EtCOOH adsorbed on hydroxylated monoclinic ZrO2(-111), with 4.5 bridging OH per nm², coverage 0.75 per nm², intact by r²SCAN+rVV10 (remark: at best metastable, as a reacted form is lower in r2SCAN+rVV10; a bond of the surface opens) => shortest bond from adsorbate O to surface Zr 2.22 Å, shortest hydrogen bond (O-H···O, from the adsorbate's H to the acceptor) 1.33 Å, largest change in O-H bond length on adsorption 0.139 Å, largest change in C-O bond length on adsorption -0.074 Å